First-principles data

Task: estimate the r2SCAN, of the electrons alone, at long wavelengths result for Be₇SiN₆ (P31m).
Answer: refractive index 2.093 and birefringence 0.104

Q: What does r2SCAN, of the electrons alone, at long wavelengths give for KNa₂Li(SO₄)₂ (C2/c)?
A: The refractive index is 1.529 and the birefringence is 0.005.

Task: estimate the r2SCAN, of the electrons alone, at long wavelengths result for CaBe₂(BO₃)₂ (P1̄).
Answer: refractive index 1.669 and birefringence 0.063

Q: What does r2SCAN, of the electrons alone, at long wavelengths give for Sr2TaSbO6 (C2/m)?
A: The refractive index is 2.370 and the birefringence is 0.030.

Q: What does r2SCAN, of the electrons alone, at long wavelengths give for LiBaIrH₆ (R3m)?
A: The refractive index is 1.880 and the birefringence is 0.052.

Q: What does r2SCAN, of the electrons alone, at long wavelengths give for Cs₃Na₃Lu₂F₁₂ (Ia3̄d)?
A: The refractive index is 1.413 and the birefringence is 0.000.

Q: What does r2SCAN, of the electrons alone, at long wavelengths give for GaAl₃O₆ (Pna2₁)?
A: The refractive index is 1.796 and the birefringence is 0.012.

Task: estimate the r2SCAN, of the electrons alone, at long wavelengths result for LuRhF₆ (R3̄).
Answer: refractive index 1.625 and birefringence 0.043

Q: What does r2SCAN, of the electrons alone, at long wavelengths give for Na2Sb(AsF6)F6 (P-3)?
A: The refractive index is 1.365 and the birefringence is 0.001.

Q: What does PBEsol, of the electrons alone give for RbNaMg₂F₆ (I4mm)?
A: The refractive index is 1.450 and the birefringence is 0.001.

Q: What does r2SCAN, of the electrons alone, at long wavelengths give for CsLuGaF₇ (P4mm)?
A: The refractive index is 1.456 and the birefringence is 0.011.

Q: What does r2SCAN, of the electrons alone, at long wavelengths give for LiTaN2 (R-3m)?
A: The refractive index is 2.920 and the birefringence is 1.061.

Task: estimate the r2SCAN, of the electrons alone, at long wavelengths result for MgSi₂O₅ (P2/c).
Answer: refractive index 1.489 and birefringence 0.021

Q: What does r2SCAN, of the electrons alone, at long wavelengths give for Cs₄Pb₃F₁₀ (Pc)?
A: The refractive index is 1.628 and the birefringence is 0.019.

Task: estimate the r2SCAN, of the electrons alone, at long wavelengths result for ScF3 (Pm-3m).
Answer: refractive index 1.457 and birefringence 0.000
Experiment gives ScF3 (Pm-3m) a refractive index of 1.401 (at 589 nm).

Q: What does r2SCAN, of the electrons alone, at long wavelengths give for Sr₂ScAsO₆ (Fm3̄m)?
A: The refractive index is 2.009 and the birefringence is 0.000.

Task: estimate the r2SCAN, of the electrons alone, at long wavelengths result for Sc₁₆O₂₁ (P1̄).
Answer: refractive index 2.771 and birefringence 0.653

Task: estimate the r2SCAN, of the electrons alone, at long wavelengths result for Li₂Dy₃O(BO₃)₃ (P1).
Answer: refractive index 1.773 and birefringence 0.078

Q: What does r2SCAN, of the electrons alone, at long wavelengths give for Na5(HPO4)(PO4) (Cm)?
A: The refractive index is 1.479 and the birefringence is 0.025.

Q: What does r2SCAN, of the electrons alone, at long wavelengths give for scheelite-type YAsO₄?
A: The refractive index is 1.921 and the birefringence is 0.039.

Task: estimate the r2SCAN, of the electrons alone, at long wavelengths result for K3InF6 (R-3).
Answer: refractive index 1.397 and birefringence 0.001

Q: What does r2SCAN, of the electrons alone, at long wavelengths give for CaNbO₃(OH) (Pc)?
A: The refractive index is 2.051 and the birefringence is 0.180.

Q: What does r2SCAN, of the electrons alone, at long wavelengths give for CdHfF₆ (Fm3̄m)?
A: The refractive index is 1.416 and the birefringence is 0.000.

Task: estimate the r2SCAN, of the electrons alone, at long wavelengths result for SrPr₂Sc₂O₇ (I4/mmm).
Answer: refractive index 2.088 and birefringence 0.025

Q: What does r2SCAN, of the electrons alone, at long wavelengths give for Ca₂Ga₂O₅ (Ima2)?
A: The refractive index is 1.902 and the birefringence is 0.026.

Q: What does r2SCAN, of the electrons alone, at long wavelengths give for As₄Te₃S₃ (P2₁)?
A: The refractive index is 3.010 and the birefringence is 0.871.

Q: What does r2SCAN, of the electrons alone, at long wavelengths give for Rb₄Ta₃SbO₁₂ (Pm)?
A: The refractive index is 2.167 and the birefringence is 0.013.

Q: What does r2SCAN, of the electrons alone, at long wavelengths give for SrF₂ (P6̄2m)?
A: The refractive index is 1.524 and the birefringence is 0.012.
When SrF2 (C1, Fm-3m) is measured, the refractive index is 1.442 (at 589 nm).

Q: What does PBEsol, of the electrons alone, at long wavelengths give for Li₂TiWO₆ (R3)?
A: The refractive index is 2.405 and the birefringence is 0.052.

Q: What does r2SCAN, of the electrons alone, at long wavelengths give for BaMg₂Sb₂ (I4/mmm)?
A: The refractive index is 3.182 and the birefringence is 0.200.

Q: What does r2SCAN, of the electrons alone, at long wavelengths give for tetragonal PbTiO₃?
A: The refractive index is 2.437 and the birefringence is 0.065.
In the lab, it shows a refractive index of 2.668 (ceramic, at 633 nm).

Task: estimate the PBEsol, of the electrons alone, at long wavelengths result for Be₂Os(CN)₆ (Immm).
Answer: refractive index 1.692 and birefringence 0.121